Calculated properties

compound	case	functional	remark	log10(k/s⁻¹) from the adsorbed state at 100 °C	log10(k/s⁻¹) from the adsorbed state at 200 °C	log10(k/s⁻¹) from the adsorbed state at 300 °C	log10(k/s⁻¹) from the adsorbed state at 400 °C
bare TiN film surface, (100) orientation	reaction MoO2Cl2 → MoO2Cl* + Cl* (dissociative adsorption), 1.16 nm² slab cell	transition-state theory on r²SCAN+rVV10	this method missed its lab check on barriers	0.8	3.3	4.9	6.0